First-principles data

Al(CH3)2* fragmentation step giving Al(CH3)* + CH3* on an Mo(110) slab
functional: r2SCAN+rVV10//rev-vdW-DF2
remark: this method puts whole depositions too far uphill
reaction energy (each species adsorbed separately): -0.75 eV

hexagonal La2O3, manganese replacing lanthanum, total magnetic moment 2 μB for q = +2 and 3 μB for q = +1
functional: DFT (r2SCAN)
remark: one charge is never the lowest (negative U); such values missed their lab check
emission width at 0 K (electron capture at charge +2): 0.53 eV

HfSiO4 in non-crystalline form, reaction Si-O + H2 → Si-H + H-O of one molecule with one Si-O bond, at one 1.62 Å bond between the attacked Si (bonded to 4 O) and the leaving O (bonded to 1 Si and 2 Hf, at 98° and 155° to the bond), selected for its low transition state
functional: r2SCAN on r2SCAN+rVV10 geometries
remark: the same calculation in r2SCAN+rVV10 missed its lab check on reaction energies; a learned potential made the glass; other bonds change too; the search is unsure in glasses with a metal; the attacked bond doesn't fully break
reaction energy (from the free gas and the empty glass, negative if favourable): 0.87 eV

N substituting for O at the 180° domain wall on (010) in ferroelectric orthorhombic (Pca2_1) Hf0.5Zr0.5O2, with the tetragonal pattern kept and the polar layers in register, cations ordered in planes that alternate along c, at +1% biaxial strain across the polar axis, charge -1, defect at (0.25, 0.75, 0.25) of the non-polar parent's cell, 3-fold O site, one defect per 53 Å² of wall
functional: HSE06 on r2SCAN+rVV10 geometries
remark: not checked against measurements; uncorrected for its images' field, which can attract the wall
size of its energy difference between the two domains: 0.014 eV

α-quartz SiO2 (P3_221, no. 154), magnesium replacing silicon, charge -1, spin 1/2, about C1 symmetry, nucleus: O with 1 Si at 1.57 Å and 1 Mg at 1.88 Å, 2.76 Å from the atom with the most spin
functional: hybrid DFT (HSE06)
remark: HSE06, which gave the structure, may spread the hole too far
net p spin on the atom (in its PAW sphere): 0.138 electrons

vacancy-compensated Mn-doped Pca2₁ Hf0.5Zr0.5O2, Mn on 6.25% of cation sites and vacancies on 3.12% of O sites, zero stress, single Hf15Zr15Mn2O62 SQS, single domain, axis 1 ∥ long axis, axis 3 ∥ P (fluorite reference)
functional: DFT (r2SCAN)
remark: not checked against measurements
piezoelectric constant e33: -1.03 C/m²
piezoelectric constant e31: -1.47 C/m²
piezoelectric constant e32: -1.50 C/m²
piezoelectric constant e15: -0.21 C/m²
piezoelectric constant e24: 0.59 C/m²

amorphous Si3N4 with 4.3 NH2 and 4.3 NH per 100 Å² of surface, reaction N-H* + SiH3Me → N-SiH2Me* + H2 (SiH3Me = methylsilane), cell footprint 1.16 nm², gas pressure set to 10 Pa
functional: transition-state theory on optB88-vdW//r2SCAN+rVV10
remark: r2SCAN+rVV10 missed its lab check on sticking probabilities; its edge-sharing tetrahedra may be unusually reactive; one patch of a glass that a learned potential made; the slab has a lower form
Arrhenius activation energy of the reaction from the adsorbed state (250 °C): 1.37 eV
log10 of the rate constant of the reaction from the adsorbed state in s⁻¹ (250 °C): -2.6
log10 of the reverse rate constant in s⁻¹ (250 °C): -9.5
log10 of the reaction probability per collision (250 °C): -14.8

polar o-ZrO2 with 6.25% of the cations replaced by Ge, (111) film, -2% biaxial strain, one Zr30Ge2O64 SQS, lowest-barrier unconstrained switching path found, 32 f.u.
functional: DFT (PBEsol)
remark: not checked against measurements; the path passes a structure below both polar states; its saddle is one of uniform reversal
switching barrier: 0.5 meV per formula unit

adsorbed Cu monomer on W(110) with a quarter monolayer of Cu alloyed into the top layer
functional: RPBE
remark: not checked against measurements; the added element's arrangement is assumed
hopping diffusion barrier in the easiest direction: 0.381 eV
barrier for exchange with a surface atom: 0.655 eV

aqueous reaction Si(NHSiH3)2(NH2)-NH2 + HF + H3O⁺ (Si–N cleavage, silicon nitride cluster model), with 3 extra water molecules treated explicitly, 1 mol L⁻¹ preassembled etchant, via an associative pathway
functional: B3LYP-D4/C-PCM
remark: this method missed its lab check; rough, as its top isn't a saddle; ωB97M-V's Si-N barriers are far below those from measured etch rates
Gibbs energy rise at 25 °C (between the two points that set ωB97M-V's barrier): 32.9 kJ/mol

4H-SiC, defect pair of interstitial carbon and aluminum replacing silicon, 4H polytype, charge 0, spin 1/2, on the quasi-cubic site of Si, about Cs symmetry, nucleus: Si with 4 C at 1.80 to 1.86 Å, 1.8 Å from the atom with the most spin, mean of 2 alike
functional: DD-PBE0 on HSE06 geometries
remark: the isotropic part lacks core polarization
isotropic ²⁹Si hyperfine coupling a: -86.3 MHz
axial ²⁹Si hyperfine coupling b (A∥ = a + 2b): -11.5 MHz

the reaction NH* + O* → OH* + N* on Sc/Si-terminated ScSi(010) (axes c < a < b)
functional: optB88-vdW//rev-vdW-DF2
remark: not checked against measurements; the program warned about an electronic state
reaction energy (each species adsorbed separately): 0.22 eV

hydrogen-passivated (2×1) reconstruction of the silicon (001) surface, outside the reaction site, reaction Ge2H6(g) → Ge2H5* + H* (dissociative adsorption) at the two atoms of one dimer (bare Si and bare Si), in-plane supercell area 2.36 nm²
functional: transition-state theory on rev-vdW-DF2//r2SCAN+rVV10
remark: r2SCAN+rVV10 missed its lab check on barriers
log10 of the rate constant of crossing the barrier in s⁻¹ (from the adsorbed state, 800 °C): 11.2
log10 of the rate constant of crossing the barrier in s⁻¹ (from the adsorbed state, 1000 °C): 11.4

pristine MgO(100), etch step CH3Cl(g) → CH3 (on 1 O) + Cl (on 1 Mg) (CH3Cl breaking its C-Cl bond), A_cell = 1.41 nm²
functional: r2SCAN+rVV10
remark: charges from the smooth valence density
total Bader charge of the atoms that came from the gas (at the transition state): -0.39 e
total Bader charge of the atoms that came from the gas (with the products adsorbed): -0.40 e

gaseous MoCpMe, name: (cyclopentadienyl)(methyl)molybdenum
functional: binary-encounter-Bethe (BEB) theory on Hartree-Fock orbitals with an ωB97M-V threshold
remark: not checked against measurements; Hartree-Fock's electronic state may differ from DFT's
total electron-impact ionization cross section at 8 eV: 0.264 Å²
total electron-impact ionization cross section at 10 eV: 0.974 Å²
total electron-impact ionization cross section at 12 eV: 2.40 Å²
total electron-impact ionization cross section at 15 eV: 4.59 Å²
total electron-impact ionization cross section at 20 eV: 8.77 Å²
total electron-impact ionization cross section at 30 eV: 14.5 Å²

Si-terminated hexagonal MoSi2(10-11) with adsorbed MoI3
functional: optB88-vdW//rev-vdW-DF2
remark: the same calculation in rev-vdW-DF2 missed its lab check; the surface itself rearranges; some starts fell apart, so it may be short-lived
adsorption energy (negative if bound): -4.34 eV
formation energy (against Mo(s), HI(g) and H2(g)): -3.75 eV

clean monoclinic ZrO2(-111) surface, C atom (bonded to 3 H and C) of intact adsorbed EtSH, θ = 0.75 nm⁻²
functional: r2SCAN on r2SCAN+rVV10 geometries
Bader charge of C (ground state): 0.05 e
Bader charge of C (with the core hole, counting its charge): -1.10 e
adsorbate's gain of Bader electrons with the core hole (which overstates the charge transfer): 0.12

S monovacancy in free-standing puckered SnS monolayer
functional: r2SCAN+rVV10
remark: such values missed their lab check
transition level above valence band (+1/0): 0.51 eV
transition level below conduction band (+1/0): 1.36 eV
transition level relative to the vacuum level (+1/0): -4.44 eV
transition level above valence band (0/-1): 1.58 eV
transition level below conduction band (0/-1): 0.29 eV
transition level relative to the vacuum level (0/-1): -3.37 eV

HfN (Fm-3m, no. 225), under [100] uniaxial tensile stress
functional: DFT (PBEsol)
remark: not checked against measurements; in r2SCAN an instability sets in before the peak
engineering tensile strain at the peak stress: 10 %

amorphous Al2O3 with 7.2 OH/nm², reaction OH* + HCOOH → O2CH* + H2O, in-plane cell area 1.11 nm²
functional: r2SCAN+rVV10
remark: this method missed its lab check on barriers; includes a surface proton's move; one patch of a glass that a learned potential made; the slab has a lower form
activation barrier (from the adsorbed state): 0.13 eV

amorphous In-Zn-O with In:Zn = 1:3, Zn atom (bonded to 4 O; 2.43 Å from the defect) at an O vacancy holding two H (charge +2; as one H on metal and a hydroxyl; the missing O was bonded to 1 In and 3 Zn; nearest metals Zn at 2.0 Å, Zn at 2.3 Å, Zn at 2.4 Å, In at 2.4 Å and Zn at 3.2 Å)
functional: DFT (r2SCAN)
remark: such values missed their lab check; a learned potential made the glass; the sign means little, as η is near 1
quadrupole coupling C_Q of ⁶⁷Zn: -23.9 MHz
field-gradient asymmetry η: 0.97

BuOH adsorbed on bare Cu(111), molecular adsorption, coverage 1.14 nm⁻²
functional: r2SCAN+rVV10
net Bader charge on the adsorbate: -0.03 e
work function change on adsorption: -1.05 eV

aqueous reaction of water with the SiGeSn model cluster SiF3-SnH3 that breaks the Si–Sn bond, associative route in pure H₂O, 3 explicit waters in addition to the reactants
functional: ωB97M-V/SMD//B3LYP-D4
remark: this method missed its lab check
electronic energy of the third intermediate relative to the separated reactants (with the bond broken and a new group on the center): -9.3 kJ/mol
electronic energy of the fourth transition state relative to the separated reactants (H transfer): 4.1 kJ/mol
electronic energy of the product complex relative to the separated reactants: -114.1 kJ/mol

gaseous Ge(OEt)2, name: diethoxogermanium
functional: binary-encounter-Bethe (BEB) theory on Hartree-Fock orbitals with an ωB97M-V threshold
remark: not checked against measurements
electron-impact ionization rate coefficient (Maxwellian electrons, kT = 2 eV): 3e-16 m³/s
electron-impact ionization rate coefficient (Maxwellian electrons, kT = 3 eV): 2.6e-15 m³/s
electron-impact ionization rate coefficient (Maxwellian electrons, kT = 5 eV): 1.8e-14 m³/s
electron-impact ionization rate coefficient (Maxwellian electrons, kT = 10 eV): 1e-13 m³/s